{"compound": "Lu2Cu2In", "space_group": "P4/mbm", "system": "(100) surface, 10.9 Å film", "method": "r2SCAN+D3(BJ)-ATM", "work function [eV]": 3.36}
{"compound": "Ni3GaTe2", "system": "Sn substituting for Ga in a sheet, 11.1% Sn", "method": "GGA-PBEsol", "work function [eV]": 4.23}
{"compound": "ZrOsAs", "space_group": "P6̄2m", "system": "(101̄0) facet, 5.7 Å film", "method": "GGA-PBEsol", "work function [eV]": 3.91}
{"compound": "FeIr₂", "space_group": "C2/m", "system": "(100) facet, 4.7 Å film", "method": "GGA-PBEsol", "remark": "not the ground state", "work function [eV]": 5.24}
{"compound": "Cd₄SnS₅", "space_group": "I4/mmm", "system": "(110) facet, 10.9 Å film", "method": "SOGGA", "work function [eV]": 4.52}
{"compound": "ZrCuSiP", "space_group": "P4/nmm", "system": "(100) facet, 7.1 Å film", "method": "LDA", "work function [eV]": 4.77}
{"compound": "Ti₃VC₃", "space_group": "Cmcm", "system": "(001) facet, 10.8 Å film", "method": "HSE", "work function [eV]": 3.90}
{"compound": "Sc₂TiB₆", "space_group": "P6/mmm", "system": "(101̄0) facet, 18.5 Å film", "method": "GGA-PBEsol", "work function [eV]": 3.65}
{"compound": "Au2SnBi2", "space_group": "P21/m", "system": "(010) surface, 6.5 Å film", "method": "GGA-PBEsol", "work function [eV]": 4.15}
{"compound": "AgInSn2", "space_group": "P4/mmm", "system": "(110) surface, 9.3 Å film", "method": "MS-B86bl", "work function [eV]": 3.92}
{"compound": "HfNi8", "space_group": "I4/mmm", "system": "(110) surface, 10.7 Å film", "method": "HSE", "remark": "doubtful", "work function [eV]": 4.24}
{"compound": "V₄Fe₅Ga", "space_group": "P4/mmm", "system": "(110) facet, 8.0 Å film", "method": "r²SCAN", "remark": "doubtful", "work function [eV]": 4.53}
{"compound": "Mo₂Al", "space_group": "P3̄m1", "system": "(101̄1) facet, 8.8 Å film", "method": "r2SCAN+SOC", "work function [eV]": 3.90}
{"compound": "Sr2MnO3F", "space_group": "P4/nmm", "system": "(100) surface, 9.5 Å film", "method": "r2SCAN+rVV10", "remark": "not the ground state", "work function [eV]": 2.73}
{"compound": "Ba₃Ge₄", "space_group": "Immm", "system": "(100) facet, 4.2 Å film", "method": "r²SCAN", "work function [eV]": 2.78}
{"compound": "Sr₂Pd", "space_group": "Pnma", "system": "(001) facet, 19.3 Å film", "method": "GGA-PBEsol", "work function [eV]": 2.54}
{"compound": "MgZnIn", "space_group": "P6̄m2", "system": "(112̄0) facet, 13.9 Å film", "method": "r²SCAN", "work function [eV]": 4.13}
{"compound": "Ti₂SiAsTe₂", "system": "free-standing 2D crystal", "method": "HSE", "work function [eV]": 4.81}
{"compound": "MgZrPdAg", "space_group": "F4̄3m", "system": "(110) facet, 13.9 Å film", "method": "TM", "work function [eV]": 3.90}
{"compound": "TaNb₃C₂N₂", "space_group": "P6̄m2", "system": "(112̄0) facet, 6.0 Å film", "method": "mBEEF", "work function [eV]": 4.01}
{"compound": "CaIrNiP₂", "space_group": "I4̄m2", "system": "(100) facet, 5.9 Å film", "method": "r2SCAN+rVV10", "work function [eV]": 4.03}
{"compound": "Pd₈AgZn₂", "system": "film, in (010) orientation,, about 10 Å thick (on the ordered crystal's own axes), with Au for the outermost Pd", "method": "vdW-DF-cx", "work function [eV]": 4.98}
{"compound": "Pt₂Ag", "space_group": "P3̄m1", "system": "(0001) facet, 14.0 Å film", "method": "HSE", "work function [eV]": 5.94}
{"compound": "AgZn₂Ga", "space_group": "R3m", "system": "(112̄0) facet, 8.7 Å film", "method": "HSE", "work function [eV]": 4.05}